Task: estimate the r²SCAN+rVV10 with HSE06 band edges result for barium metaniobate (021) covered by palladium disulfide (001).
Answer: valence offset (film less substrate) 2.07 eV and conduction offset (film less substrate) -1.36 eV

Task: estimate the r²SCAN+rVV10 with HSE06 band edges result for Fm-3m PbF2(111) on P63/mmc MnTe(0001).
Answer: valence offset (film less substrate) -4.12 eV and conduction offset (film less substrate) 0.240 eV